Computed values

ordered Hf0.75Zr0.25Se2 [P2/m] / HSE06@PBE / computed widest gap in the density of states around EF: 1.205 eV / computed electronic gap between occupied and empty levels: 1.205 eV
FeMgO2 [R-3m], (11-20) facet, 4.4 Å thick film / DFT-PBEsol / density of states N(E) averaged over approximately EF ± 0.2 eV: 0.482 states/eV per atom / spin polarisation near the Fermi level: -36.11 % / largest atomic spin magnetic moment: 3.252 μB
Heusler Ni2MnGe / DFT (LDA) / net magnetization: 0.98 Bohr magnetons per atom
ordered InTe0.5Se0.25S0.25 [P3m1], point defect P_S, 1 out of 4 / PBE+D3(BJ) (remark: doubtful: the moment doesn't fit the electron count, so bands are partly filled on this k-mesh) / total magnetization of the cell: 0.555 μB / largest atomic spin magnetic moment: 0.075 μB
gold sesquioxide (Au2O3) [Fdd2], (010) facet, 6.4 Å thick film / DFT (r2SCAN) / mean nearest-neighbour distance: 1.970 Å / film thickness (nucleus to nucleus): 5.211 Å / min. internuclear distance: 1.945 Å
AgNaO [F-43m], (110) facet, 4.0 Å thick film / DFT (r2SCAN) / ionization potential: 4.92 eV
H2Cd2O2BrCl [P3m1], point defect S_Br, doped with 25% sulfur / hybrid DFT (HSE06) / computed widest gap in the density of states around EF: 1.904 eV / computed electronic gap between occupied and empty levels: 0.000 eV
In3ScLa4O12 [P-1] / MACE-MPA-0+D3(BJ) (machine-learned potential) / formation energy from the elements: -3.02 eV/atom